DFT results

When perovskite NdRhO3 (Pnma) is calculated with DFT-r2SCAN, the hole mass (along b) is 1.3 m_e, the hole mass (along a) is 2.8 m_e and the hole mass (along c) is 3.1 m_e.

When Mg2NbN3 (C2/c) is calculated with DFT-r2SCAN, the hole mass (along [10−1]) is 0.46 m_e, the hole mass (at 23° from the normal to the ab plane) is 0.79 m_e and the hole mass (along b) is 1.4 m_e.